orthorhombic ZnCu$_{2}$GeSe$_{2}$S$_{2}$ (space group Fmm2, orthorhombic), at T = 300 K / r2SCAN meta-GGA / phonon thermal conductivity (κ$_{ph}$): 6.5 W/m-K / κ$_{L}$ (isotopically pure): 6.6 W/m-K / lattice thermal conductivity including grain-boundary scattering (100 nm grains): 2.9 W/m-K / phononic thermal diffusivity: 3.4 mm²/s / C$_{V}$: 1.91 MJ/(m³ K) / specific-heat-weighted anharmonic phonon linewidth in percent of frequency: 2.3